DFT results

compound, space group, method, result
CaSc₂In₃, "P4/mmm, #123", r²SCAN, elastic stiffness C11 67.9 GPa; elastic stiffness C12 48.2 GPa; elastic stiffness C13 51.8 GPa; elastic stiffness C33 69.4 GPa; elastic stiffness C44 50.5 GPa; elastic stiffness C66 53.5 GPa
La3Ni2Ru2P4, P-3m1, r²SCAN, interband imaginary permittivity ε″ at 3 eV 10; interband imaginary permittivity ε″ at 5 eV 6.8